Simulation summary

HSE06 (partly with r2SCAN force constants) + T-matrix gives Ta(Zn) in wurtzite zinc oxide (net charge +3 e) (remark: not checked against measurements; the defect's scattering is probably a little low; a charged defect's resonance can depend on the cell's size) a lowest resonant phonon-scattering frequency, sharp or broad, from the scattering phase shifts of 1.6 THz.
PBEsol on r2SCAN geometries gives a recoiling W atom in WSe2 (2H polytype, bonded to 6 Se, 150-atom cell at 0 K, at r2SCAN+rVV10's lattice, kicked about 3° off [10-10], 65° from pointing at a bonded neighbour, on a line that passes 1.5 Å from the W atom 2.9 Å ahead, one trajectory after a recoil of 29.7 eV) (remark: not checked against measurements) a trajectory maximum of E_pot − E_pot(perfect crystal) of 23.66 eV.